Compound	Symmetry	Case	Theory	Remark	Top optical phonon [cm⁻¹]
GaAgSc	P-6m2	-	DFT-PBEsol	without LO-TO splitting	215
CoTiGe	P-62m	-2.4% uniaxial strain along [11-20]	DFT-PBEsol	without LO-TO splitting	330